Simulation summary

LDA run on K2ZrF4Br2 [I4/mmm] finished: volume = 21.9 Å³/atom
PBEsol run on Ti2VPtN (titanium vanadium platinum nitride) [P4/mmm] finished: volume = 12.9 Å³/atom